Calculated properties

compound & space group & theory & result \\
\hline
MgZrAl & P-62m & r2SCAN & elastic shear modulus 66.6 GPa; Young's modulus (Y) 159 GPa; Poisson ratio (ν) 0.19; mass density 3.97 g cm⁻³; bulk modulus −V(∂P/∂V) 86.3 GPa; universal anisotropy 0.43 \\
LiTaMo$_2$O$_6$ & R3, No. 146 & r2SCAN+U & in-plane (ab) hole effective mass 9.0 mₑ; hole effective mass along c 42 mₑ \\
CeNi2Ge2 & I4/mmm & r2SCAN & CIELAB lightness 69; color coordinate a* 10; b* 3; C* (CIELAB color) 11 \\
C13H15Cl2NO3Ru & P-1 & r2SCAN+rVV10 & mean N Bader volume 11.6 Å^3; mean H Bader volume 5.0 Å^3; mean Ru Bader volume 14.2 Å^3; mean C Bader volume 10.0 Å^3; mean O Bader volume 18.8 Å^3; mean Cl Bader volume 29.7 Å^3 \\
Li4Ba2SrAs4 & Immm & r2SCAN & V/N 23 Å^3/atom \\
zavaritskite (bismuth oxide fluoride) & P4/nmm, No. 129 & r2SCAN & m*$_{DOS}$ (electrons) 0.57 mₑ; effective density of states for electrons at T = 300 K 1.1e+19 per cm³; energy of the next conduction band above the lowest one 0.96 eV; effective mass (holes) 2.5 mₑ; DOS effective mass m*$_{DOS}$ (holes) 5.2 mₑ; hole effective density of states (Nv) at 300 K 3e+20 per cm³ \\
RaReF$_6$ & R$\bar{3}$m, No. 166 & HSE06 & computed minimum vertical gap between the valence and conduction bands 5.80 eV \\
Pt2Cu2Au3 & P-1 & r2SCAN & optical reflectivity R at 450 nm 56 %; optical reflectivity R at 550 nm 60 %; optical reflectivity R at 633 nm 63 %; optical reflectivity R at 650 nm 64 % \\